Simulation summary

Within OFR2, Zn substituting for Ga in Sc4PdAu2Ga (R-3m) (1 in 4) is found to have a DOS near EF (about ±0.4 eV) of 0.693 states/eV per atom.